1. Cl-terminated Si(100)-(2×1) (one Cl per dimer atom), etch step (*Si)2SiCl2 + HF(g) → (*Si)SiCl2F + *SiH (HF breaking the Si-Si back bond; once the site has reacted with 1 Cl2), 1.18 nm² cell: HSE06-D3(BJ)//r²SCAN+rVV10 (remark: includes the strain of a crowded layer; its k-points omit Γ, so the gap may be too wide) calculated electronic gap of the starting thin slab model, counting surface states 2.06 eV, E$_{HOMO}$ (slab, before reaction, vs. vacuum) -6.50 eV, slab conduction band minimum (CBM) including surface states, relative to vacuum, before reaction -4.43 eV, calculated gap between the highest occupied and lowest unoccupied levels of the thin slab at the TS, including surface states 1.69 eV, calculated electronic gap of the thin slab model with surface-bound products, counting surface states 2.10 eV
2. (0001)-oriented β-Si$_3$N$_4$ covered by NH$_2$ and NH species at respective areal densities of 6.0 and 6.0 per nm², etch step (*N)2(*NH)SiBr + HF(g) + H2O(g) → (*N)2(*NH)SiF + HBr(g) + H2O(g) (HF replacing Br, with H2O as the proton's relay), 1.50 nm² cell: HSE06-D3(BJ)//r²SCAN+rVV10 (remark: the saddle covers only part of the step) calculated gap between the highest occupied and lowest unoccupied levels of the thin slab at the TS, including surface states 3.78 eV
3. a-SiO$_2$ surface at a coverage of 4.1 F nm⁻², etch step (*O)2SiF2 + HF(g) + NH3(g) → (*O)SiF3 + *OH + NH3(g) (HF breaking the Si-O back bond, with NH3 as the proton's relay), at the Si that starts bonded to F at 1.56, F at 1.58, O at 1.60 and O at 1.61 Å, whose 1.61 Å bond breaks, 1.45 nm² cell: HSE06-D3(BJ)//r²SCAN+rVV10 (remark: one edge is a state of the slab's back; one patch of a glass that a learned potential made; one site of one small amorphous model; the saddle covers only a later part of the step; the surface is metastable, as it has a lower form) calculated gap between the highest occupied and lowest unoccupied levels of the thin slab at the TS, including surface states 7.27 eV